B3LYP-D4/C-PCM predicts that the first transition state in the aqueous oxidation of the Si-H bond of Si(OSiH3)3-H (a cluster model of silicon's native oxide) by ClO⁻ (3 further explicit waters, etchant at 1 mol/L, multistep oxidation; at this point: Si-O forms) has an internuclear distance of the scissile Si–H bond to the leaving group of 1.460 Å, a magnitude of the imaginary wavenumber of 50 cm^-1, a d(Si–O) of the forming bond of 2.429 Å and an attack angle relative to the bond to the leaving group of 75 degrees.
B3LYP-D4/C-PCM gives the intermediate in the aqueous oxidation of the Si-H bond of Si(GeH3)(SiH3)2-H (a cluster model of SiGe) by HO2⁻ (3 further explicit waters, etchant at 1 mol/L, multistep oxidation; at this point: adduct) an internuclear distance of the scissile Si–H bond to the leaving group of 1.491 Å, a silicon–oxygen distance in the new bond of 1.828 Å and an angle between the newly formed bond and the leaving-group bond of 94 degrees.
B3LYP-D4/C-PCM predicts that the intermediate in the aqueous oxidation of the Si-H bond of Si(OSiH3)2(SiH3)-H (a cluster model of silicon's native oxide) by peracetic acid (3 further explicit waters, etchant at 1 mol/L, multistep oxidation; at this point: adduct) has an internuclear distance of the scissile Si–H bond to the leaving group of 1.487 Å.
ωB97X-D3(BJ) gives gaseous SiH2Ph⁺ (singlet, cation of: dihydrido(phenyl)silicon) a centre-to-ligand Si–H distance of 1.472 Å, a centre-to-ligand Si–C distance of 1.766 Å, a C–Si–H angle of 121 degrees and a bond angle ∠(H–Si–H) of 118 degrees.